Calculations on RuO₄ on Al-terminated RuAl(100) with 16.7 H atoms per nm² preadsorbed (1.07 nm² cell) with rev-vdW-DF2 (remark: the surface itself rearranges; the layer rearranges into a higher form than its reference, and a lower one may exist) yield a shortest bond from adsorbate Ru to surface Al of 2.39 Å, a shortest bond from adsorbate Ru to surface Ru of 2.94 Å, a shortest bond from adsorbate O to surface Al of 1.82 Å and a longest Ru-O bond length within the adsorbate of 2.12 Å.